Computed values

La2Ni2O5 (P42/m) was studied in DFT-PBEsol, where its shear modulus (Hill average) equals 62.35 GPa, its Young's modulus (Hill average) equals 163.9 GPa, its elastic constant C11 equals 224.4 GPa, its elastic constant C12 equals 111.0 GPa, its elastic constant C13 equals 89.21 GPa and its elastic constant C33 equals 302.4 GPa. marcasite-type osmium ditelluride was studied in HSEsol, where its computed smallest direct gap equals 1.573 eV. Fe substituting for Pd in PdIn (Pm-3m) (25% Fe) was studied in DFT-PBEsol, where its lattice constant a equals 3.223 Å, its mean distance from the doped site to its 8 nearest neighbours equals 2.791 Å and its change in volume per atom equals -2.248 %. In4Hf2SnO12 (P1) was studied in r2SCAN+rVV10, where its median energy of the optical transitions equals 8.937 eV. Within rev-vdW-DF2, Al substituting for Bi (site 2 of 2) in Bi3Se4 (R-3m) (1 in 12) is found to have a density of states within about 0.4 eV of the Fermi level of 0.435 states/eV per atom. Within HSE03, a Hf_Zr center (site 2 of 2) in Zr4AuC2As (P-6m2) (1 of 16 replaced) is found to have a density of states within about 0.4 eV of the Fermi level of 0.440 states/eV per atom. Ba8Ca (I4/mmm) was studied in r2SCAN+rVV10, where its computed band gap equals 0.00 eV. Within DFT-PBEsol, a v_C⁰ center in TiVCSi (Pmm2) (pure-element reservoirs, 32-atom supercell) is found to have a defect formation energy of 1.32 eV. Within SOGGA, CoSn4 (P4/nbm) is found to have a density of states within about 0.2 eV of the Fermi level of 0.437 states/eV per atom. An Er_Ti center in β-Ti3Au (Pm-3n) (1 of 24 replaced) was studied in SCAN+rVV10 (remark: doubtful: the cells may be in different spin or electronic states, so their differences needn't come from the stated change), where its density of states within about 0.4 eV of the Fermi level equals 0.885 states/eV per atom. Within DFT (LDA), a Br_Se center in Bi3Te2Se2 (C2/m) (25% Br-doped) is found to have a density of states within about 0.4 eV of the Fermi level of 0.423 states/eV per atom. An Au_Se⁰ center in AuGaSe2 (P42/m) (32-atom supercell) was studied in DFT-HSE06, where its computed widest gap near the Fermi level equals 1.691 eV, its computed gap between filled and empty levels equals 0.488 eV, its net spin moment of the cell equals 1 μB and its largest spin moment on one atom equals 0.105 μB.